Task: estimate the ωB97M-V without VV10//ωB97X-D3(BJ) result for gaseous ZnCl(hfac) (name: chloro(hexafluoroacetylacetonato)zinc) (remark: not checked against measurements).
Answer: mean static electronic polarizability 16.3 Å³

Q: What does r2SCAN meta-GGA give for an In atom (bonded to 5 O and 1 H; to 6 O without the defect; 2.29 Å from the defect) at an O vacancy holding one H (charge -1; as H on metal; the missing O was bonded to 2 In and 2 Zn; nearest metals Zn at 1.8 Å, In at 2.1 Å, Zn at 2.1 Å, In at 2.4 Å and Ga at 3.3 Å) in amorphous InGaZnO4 quenched at 270 K/ps (remark: such values missed their lab check, which had only other elements; a learned potential made the glass; it may ionize in a larger cell; metals trap two of the electrons, and in HSE06 such forms are almost never as stable as charge +1)?
A: The quadrupole coupling C_Q of ¹¹⁵In is 283 MHz and the field-gradient asymmetry η is 0.67.

Q: What does DD-PBE0 give for missing oxygen atom in amorphous In-Ga-Zn oxide with In, Ga and Zn in the atomic ratio 4:2:3 (EF − E_CBM = 0, Δμ = 0 with respect to ½O2) (remark: a learned potential made the glass; not checked against measurements)?
A: The standard deviation over samples of the lowest formation energy plus long-range migration barrier (charge +2) is 0.19 eV.

Task: estimate the B2GP-PLYP-D3(BJ)//ωB97X-D3(BJ) result for the gas-phase dissociative electron attachment e⁻ + SiHFClBr → SiHFCl⁻ + Br (remark: not checked against measurements).
Answer: thermochemical threshold energy at 0 K 2.08 eV

Q: What does ωB97X-D3(BJ) give for gaseous N(OH) (name: hydroxonitrogen)?
A: The N-O distance is 1.315 Å.

Q: What does rev-vdW-DF2//r²SCAN+rVV10 give for the reaction SiH2Cl* → SiH2* + Cl* (decomposition of an adsorbed fragment; the group's Cl moves to a surface Si atom that is three or more bonds from its site, and its Si atom bonds to a surface Si atom that is two bonds from its site) at the two atoms of one dimer (Si-SiH2Cl and Si-Cl) on otherwise clean 2×1-reconstructed Si(001) under an in-plane strain of +1.5% (surface supercell of 2.44 nm²) (remark: not checked against measurements; a bare dimer is flat rather than buckled in some state; on this stretched face a flat dimer may be lower; the path was followed in a higher electronic state)?
A: The reaction energy is -0.36 eV.

Task: estimate the rev-vdW-DF2 result for the reaction cyclo[CH2CH2CH2CHCH]* → cyclo[CH2CH2CHCHCH]* + H* on Si-terminated C54-TiSi2(111) (remark: this method missed its lab check).
Answer: activation barrier from the adsorbed reactant 1.01 eV and energy of the transition state relative to the gas-phase reactant 0.23 eV

Q: What does RPBE give for the point defect H_i in Al3Zr in I4/mmm, no. 139 (Al3Zr-type structure) (remark: not checked against measurements)?
A: The formation energy relative to that of H's most stable site (extreme Al-rich limit, where a native defect costs no energy) is 0.08 eV, the formation energy relative to that of H's most stable site (extreme Zr-rich limit, where a native defect costs no energy) is 0.00 eV and the formation energy relative to that of H's most stable site (chemical potentials midway between their two extremes) is 0.00 eV.

Task: estimate the optB88-vdW//rev-vdW-DF2 result for Si2Cl6 adsorbed on Si-terminated CoSi2(111) precovered with 2.0 Co(Cp) per nm² (A = 1.49 nm²) (remark: the same calculation in rev-vdW-DF2 missed its lab check on clean surfaces).
Answer: adsorption energy (negative if bound) -0.89 eV

Task: estimate the HSE06 on r²SCAN+rVV10 geometries result for a Pca2_1 ZrO2 (011) slab in vacuum (8 cation layers) (polar axis c, with 1 × (O²⁻ added on the positive face and O²⁻ taken off on the negative face) per 38 Å² cell) (remark: not checked against measurements).
Answer: energy of the crystal that it was cut from relative to the bulk monoclinic (P21/c) phase 62.7 meV per cation

Task: estimate the HSE06 on r²SCAN geometries result for Ge (Fd-3m) with Bi on 0.781% of the Ge sites (3.4×10²⁰ cm⁻³) (periodic array of neutral dopants, at the undoped r2SCAN lattice, no spin-orbit coupling, conduction band edge taken at L) (remark: not checked against measurements).
Answer: number of free electrons per dopant 1

Q: What does r²SCAN-D4//ωB97X-D3(BJ) give for the gas-phase dissociative electron attachment e⁻ + GaMe2(StBu) → GaMe2 + StBu⁻ (remark: not checked against measurements)?
A: The thermochemical threshold energy at 0 K is 1.56 eV.